Calculations on orthorhombic Ti3Mo (Imma) with DFT-HSE06 yield an enthalpy of formation of 0.04 eV atom⁻¹.
With DFT (LDA), we obtain for TaTi2Ru3 (P4/mmm) an enthalpy of formation of -0.61 eV atom⁻¹.
With PET-OMAD-S (machine-learned potential), we obtain for monoclinic Ba3MgZn2Cu6 (C2/m) an enthalpy of formation of -0.05 eV atom⁻¹.
Calculations on cubic Zr3SiC (Pm-3m) with AM05 yield an enthalpy of formation of -0.52 eV atom⁻¹.
Calculations on tetragonal Ta2AgAl (I4/mmm) with DFT-HSE06 yield an enthalpy of formation of 0.02 eV atom⁻¹.
Calculations on SrSnC (P4/nmm) with optB88-vdW yield an enthalpy of formation of 0.27 eV atom⁻¹.
Calculations on monoclinic ordered Zr0.5Ti0.5Te2Br2 (C2) with BEEF-vdW yield an enthalpy of formation of -0.92 eV atom⁻¹.
With PET-OMat-S (machine-learned potential), we obtain for tetragonal HfNiGe2 (P4/nmm) an enthalpy of formation of -0.52 eV atom⁻¹.
With vdW-DF-cx, we obtain for PtRuCuAl3 (Pmm2) an enthalpy of formation of -0.21 eV atom⁻¹.
Calculations on rhombohedral Pb2Zn3Se4Te (R3m) with optB88-vdW (remark: doubtful: it includes the strain energy of another functional's geometry) yield an enthalpy of formation of -0.49 eV atom⁻¹.
With SevenNet-0 (machine-learned potential), we obtain for tetragonal K2AlTlTe4 (I-42m) an enthalpy of formation of -0.69 eV atom⁻¹.
Calculations on cubic Fr2LuInI6 (Fm-3m) with DFT-PBEsol yield an enthalpy of formation of -1.40 eV atom⁻¹.
Calculations on orthorhombic TiNbN2 (Pmma) with DFT-PBEsol yield an enthalpy of formation of -1.57 eV atom⁻¹.
Calculations on monoclinic ordered Sr0.25Ca0.75O2 (P2) with DFT-r2SCAN yield an enthalpy of formation of -2.13 eV atom⁻¹.
Calculations on Cd2SiO4 (I-42d) with MACE-MPA-0 (machine-learned potential) yield an enthalpy of formation of -1.96 eV atom⁻¹.
Calculations on monoclinic barium zirconium trisulfide (C2/m) with DFT-PBEsol yield an enthalpy of formation of -1.86 eV atom⁻¹.
With SevenNet-0 (machine-learned potential), we obtain for tetragonal Zn3InO4 (I-42m) an enthalpy of formation of -1.33 eV atom⁻¹.
Calculations on Y2ScCu3O6 (C2/m) with WC (remark: doubtful: it includes the strain energy of another functional's geometry) yield an enthalpy of formation of -2.41 eV atom⁻¹.
Calculations on triclinic Hg6S2Te3Se (P1) with DFT-r2SCAN yield an enthalpy of formation of -0.20 eV atom⁻¹.
Calculations on orthorhombic HfSeH2 (Pmn2_1) with r²SCAN+SOC yield an enthalpy of formation of -0.85 eV atom⁻¹.
With DFT (LDA), we obtain for tetragonal Cs4InF5 (I4) (remark: doubtful: it includes the strain energy of another functional's geometry) an enthalpy of formation of -2.63 eV atom⁻¹.
Calculations on monoclinic ScYAl2N4 (P2/m) with DFT-PBEsol yield an enthalpy of formation of -1.51 eV atom⁻¹.
With DFT-PBEsol, we obtain for rhombohedral Mg2LuNbO6 (R3) an enthalpy of formation of -2.98 eV atom⁻¹.
With DFT (LDA), we obtain for tetragonal In2STe2 (I4_1md) an enthalpy of formation of -0.31 eV atom⁻¹.